DFT results

[DFT (r2SCAN)] niobium tungsten telluride (NbWTe4) (#8), ultrathin sheet, 1-layer slab: density of states within about 0.2 eV of the Fermi level = 0.586 states/eV per atom
[DFT (LDA)] Ni, (111) film, about 10 Å thick, with Ag for the outermost Ni: density of states within about 0.2 eV of the Fermi level = 1.260 states/eV per atom, spin polarisation near the Fermi level = -69.02 %, largest spin moment on one atom = 0.662 μB
[rev-vdW-DF2] NiAl3 (C2/m), (010) surface, 5.6 Å film: density of states within about 0.2 eV of the Fermi level = 0.576 states/eV per atom
[DFT-PBEsol] titanium molybdenum nitride (TiMoN2) (#164): density of states within about 0.2 eV of the Fermi level = 0.270 states/eV per atom, mean Fermi velocity = 3.698 10⁵ m/s, shear modulus (Hill average) = 229.7 GPa, Young's modulus (Hill average) = 561.1 GPa, elastic constant C11 = 562.0 GPa, elastic constant C12 = 196.8 GPa
[DFT-PBEsol] intermetallic PdNi (#187), (11-20) surface plane, 5.3 Å thick film: density of states within about 0.2 eV of the Fermi level = 1.706 states/eV per atom, spin polarisation near the Fermi level = -75.27 %, largest spin moment on one atom = 0.902 μB
[DFT-PBEsol] molybdenum monocarbide (MoC) (#216): density of states within about 0.2 eV of the Fermi level = 0.600 states/eV per atom, mean Fermi velocity = 3.922 10⁵ m/s
[DFT-PBEsol] manganese nickel telluride (MnNiTe2) (#164), (10-10) surface plane, 13.9 Å thick film: density of states within about 0.2 eV of the Fermi level = 0.541 states/eV per atom, spin polarisation near the Fermi level = 9.87 %, largest spin moment on one atom = 3.521 μB
[r2SCAN+SOC] intermetallic W5Mo (#65), (010) surface plane, 4.5 Å thick film: density of states within about 0.2 eV of the Fermi level = 0.896 states/eV per atom
[DFT-PBE] HfNi2Si2 (I4/mmm): density of states within about 0.2 eV of the Fermi level = 0.518 states/eV per atom
[revPBE] L11 PdPt, (11-20) surface plane, 6.9 Å thick film: density of states within about 0.2 eV of the Fermi level = 1.757 states/eV per atom
[RPBE] tungsten molybdenum nitride (WMo3N2) (#44), (100) surface plane, 6.3 Å thick film (remark: doubtful): density of states within about 0.2 eV of the Fermi level = 0.657 states/eV per atom
[PBE+D3] intermetallic AgCuAl2 (#99): density of states within about 0.2 eV of the Fermi level = 0.362 states/eV per atom